Calculated properties

reaction of HBr with Cd(OH)(H2O)2–SH (model compound for CdS) that cleaves the Cd–S linkage in aqueous solution, extra explicit H2O: 3, etchant: 1 mol/L, preassociated, pathway: metal binds incoming ligand first
functional: ωB97M-V/SMD//B3LYP-D4
remark: this method missed its lab check; includes the metal's uptake of water; the metal may hold too few waters
Gibbs energy change ΔG for forming the prereaction complex from the separated reactants at 25 °C: -72.6 kJ/mol
free energy of the Cd–Br bond-forming transition state TS1 relative to the isolated reactants at 25 °C: -67.2 kJ/mol
ΔG of the intermediate vs. separated reactants (bond intact, new ligand other than H2O on the metal, 25 °C): -91.5 kJ/mol
ΔG‡(TS2) with respect to the separated reactants for Cd–S bond scission at 25 °C: -37.2 kJ/mol
G(product complex) − G(separated reactants) at 25 °C: -50.3 kJ/mol

a-GaZnO (Ga:Zn = 5:1), Ga atom (bonded to 5 O; 3.48 Å from the defect) at an O vacancy with one H 2.1 Å away (charge -1; as H on metal; the missing O was bonded to 3 Ga; the metals nearest to the vacant site are Ga at 1.5 Å, Ga at 1.7 Å, Ga at 2.5 Å, Ga at 3.5 Å and Zn at 3.5 Å)
functional: HSE06 on r2SCAN geometries
remark: such values missed their lab check; a learned potential made the glass; metals trap two of the electrons
nuclear quadrupole coupling constant C_Q of ⁷¹Ga: 15.8 MHz

polar orthorhombic (Pca21) HfO2 with Be on 3.12% of the cation sites and compensating vacancies on 1.56% of the O sites, (111) film, biaxial strain ε = -2%, one quasi-random cation arrangement in a Hf31BeO63 cell
functional: HSE06 on r2SCAN+rVV10 geometries
remark: not checked against measurements
calculated band-gap energy (counting any defect levels): 5.33 eV

amorphous In-Ga-Zn oxide (In:Ga:Zn = 3:1:1), O atom (bonded to 2 In, 1 Ga and 1 Zn; 2.64 Å from the defect) at an O vacancy with one H 2.9 Å away (charge -1; as H on metal; the missing O was bonded to 2 In, 1 Ga and 1 Zn; the metals nearest to the vacant site are In at 1.4 Å, Ga at 1.7 Å, In at 2.5 Å, Zn at 2.5 Å and In at 3.6 Å)
functional: r2SCAN meta-GGA
remark: such values missed their lab check; a learned potential made the glass; metals trap two of the electrons, and in HSE06 such forms are almost never as stable as charge +1
C_Q (e²qQ/h) of ¹⁷O: -2.93 MHz
EFG tensor asymmetry: 0.52

gaseous SiCl3(O2CH), name: trichloro(formato)silane
functional: G0W0@ωB97X-D3(BJ)//ωB97X-D3(BJ)
binding energy of occupied level 1 counted down from the HOMO, degenerate levels counted once: 11.8 eV
binding energy of occupied level 2 counted down from the HOMO, degenerate levels counted once: 12.2 eV
binding energy of occupied level 3 counted down from the HOMO, degenerate levels counted once: 12.4 eV
binding energy of occupied level 4 counted down from the HOMO, degenerate levels counted once: 12.5 eV
binding energy of occupied level 5 counted down from the HOMO, degenerate levels counted once: 13.1 eV
binding energy of occupied level 6 counted down from the HOMO, degenerate levels counted once: 13.2 eV

Ni_1 on clean MgO(100)
functional: rev-vdW-DF2
remark: the same calculation in r2SCAN+rVV10 missed its lab check on barriers; assumes that the spin changes freely along the path
surface migration energy by the hopping mechanism, easiest direction: 0.801 eV

Si0.5Ge0.5(100)-(2×1), with one Cl on each dimer atom, surface Si atom (bonded to 2 Si and Ge, and to F of the adsorbate; 3.5 Å below the adsorbate-free surface's top heavy atom) beside reacted F2 (split into 2 × F (on Si)), coverage 0.82 per nm²
functional: PBEsol ΔSCF on r2SCAN+rVV10 geometries
remark: one random arrangement of the alloy; other products may be lower
Si 2p3/2 binding energy (referenced to the vacuum level of the adsorbate-free surface, calibrated to one measured line): 106.26 eV
Si 2p3/2 binding energy shift relative to the substrate peak: 0.89 eV

Ru(10-10) surface carrying 8.7 adsorbed nitrogen atoms per nm², with no termination before adsorption, reaction N(g) → N(surface), A = 0.92 nm² per surface cell
functional: rev-vdW-DF2//r2SCAN+rVV10
remark: r2SCAN+rVV10 missed its lab check; r2SCAN+rVV10's magnetism here may be an artefact
mean energy change of the reaction on going from zero to this coverage: -5.78 eV

F-modified Al(100) (3.1 F nm⁻² added to the bare surface), recoil ejection of AlF from the surface, kick along the outward normal to the group AlF as a whole with ligands that it shared with its neighbours, which has 7 Al-Al and 1 F-Al bonds to the surface and whose Al lies 3.82 Å below the highest atom, 1.27 nm² cell at 0 K
functional: r2SCAN molecular dynamics
remark: this method missed its lab check on differences between elements' cohesive energies; a weaker kick already tears the group apart; it passes close to another atom; the threshold for a recoil of one of its atoms alone could be quite different
E_th for ejection of Al as Al2F4: 5.81 eV

amorphous HfO2 on amorphous In2O3, O atom (bonded to 4 In at 2.08 to 2.31 Å; 2.1 Å from the defect's centre; 3.2 Å into the amorphous In2O3 from the interface) at an O vacancy (charge +2; 1.3 Å into the amorphous In2O3 from the interface) in a stack
functional: PBEsol ΔSCF on HSE06 geometries
remark: atoms' shifts narrowly missed their lab check; one small model of the interface; includes a wider rearrangement of the stack
ΔE_B(O 1s) relative to the same atom in the defect-free system: 0.97 eV
O 1s initial-state shift referenced to the same atom without the defect: 1.13 eV
O 1s chemical shift due to final-state effects, relative to the same atom in the defect-free system: -0.16 eV

the reaction Mo(CH3C(CH2)(CH3)N)((CH3)3CN)(N(CH3)2)2* → Mo((CH3)3CN)(N(CH3)2)2* + CH3C(CH2)(CH3)N* on Mo/Si-terminated tetragonal MoSi2(110)
functional: rev-vdW-DF2
remark: the barrier may be too low, as DFT didn't follow the whole path
d_TS(Mo-N), breaking bond: 2.78 Å
absolute value of the transition-state imaginary frequency, frozen slab: 47 cm^-1
net QTAIM charge on the adsorbate in the transition state: -1.28 e
ΔE_ZPE‡ for the forward reaction: -0.03 eV

gaseous Si(vinyl)F2, name: difluoro(vinyl)silicon
functional: binary-encounter-Bethe (BEB) theory on G0W0 levels//ωB97X-D3(BJ)
remark: not checked against measurements
electron-impact TICS at 10 eV: 0.0786 Å²
electron-impact TICS at 12 eV: 0.329 Å²
electron-impact TICS at 15 eV: 1.01 Å²
electron-impact TICS at 20 eV: 2.76 Å²
electron-impact TICS at 30 eV: 5.90 Å²
electron-impact TICS at 50 eV: 8.76 Å²